Simulation summary

Q: What does r²SCAN+rVV10 give for PtSnSb (P213) (no spin)?
A: The volume is 23 Å³ per atom.